Computed values

Crystal, Case, Functional, DFT formation energy E_form (BEEF-vdW) [eV atom⁻¹], Formation energy uncertainty from the BEEF-vdW ensemble [eV atom⁻¹], Spread in the energy relative to the mixture of competing phases [meV per atom], Share of ensemble functionals that energetically favor it over the mixture of competing phases [%]
wurtzite-derived Mg₂SbN₃, compare: mixture, BEEF-vdW, -0.349, 0.196, 61, 11